First-principles data

Formula & Symmetry & Theory & Formation energy [eV/atom] \\
\hline
Fe5C2 & C2/c & r2SCAN & 0.17 \\
Ta3CS3 & P21/m & r2SCAN & -1.03 \\
YZr2Ga9 & P4/mmm & r2SCAN & -0.50 \\
Y2HfO5 & Pnma & r2SCAN & -3.80 \\
SrFe2Cl8 & C2/c & r²SCAN+U+rVV10 & -1.49 \\
Mn5V(PO4)6 & P1 & r²SCAN+U & -2.35 \\
Zr6Sb2N & C2/m & r2SCAN & -0.91 \\
Ti2Nb6Ru & C2/m & r2SCAN & -0.12 \\
K3PaU3S8 & R-3m & r²SCAN+rVV10 & -1.79 \\
Sc4NbRu5 & P4/mmm & r2SCAN & -0.59 \\
Cr3GeC2 & P63/mmc & r2SCAN & -0.02 \\
Li2UNbO6 & P21/c & r²SCAN+U & -2.98 \\
YCu4Al & Cmmm & r2SCAN & -0.33 \\
Ba2Pd6AsP & R-3m & r2SCAN & -0.78 \\
V6CrSi & Pm-3 & r2SCAN & -0.24 \\
YCu4Ga6 & P-6m2 & r2SCAN & -0.23 \\
Ca2Rh3Pt & R-3m & r2SCAN & -0.63 \\
HfZr9Al2 & P4/mmm & r2SCAN & -0.17 \\
C22H18Cl4O4 & C2/m & r²SCAN+rVV10 & -0.21 \\
Ba5Sb3Cl & P63/mcm & r²SCAN+rVV10 & -1.66 \\
Ra2VSi2O8 & P4bm & r²SCAN+U & -3.12 \\
C15H20BrNO3 & P21 & r²SCAN+rVV10 & -0.21 \\
Mg2CoRuSb2 & Ibam & r2SCAN & -0.27 \\
LaRh6Si3Sb & P-6m2 & r2SCAN & -0.86 \\
Lu2Mo2C3 & C2/m & r2SCAN & -0.45 \\
ScHf3Rh4 & Pmmm & r2SCAN & -0.94 \\
Ti6MoAl & R-3m & r2SCAN & -0.14 \\
BaSrGa2 & P4/mmm & r2SCAN & -0.38 \\
Pd6PtCu2 & P42/mnm & r2SCAN & -0.06 \\
Ba3SrPd2 & C2/m & r²SCAN+rVV10 & -0.41 \\
PrPm5N6 & C2/m & r2SCAN & -1.64 \\
CaPd2Sn & Pmmn & r2SCAN & -0.75 \\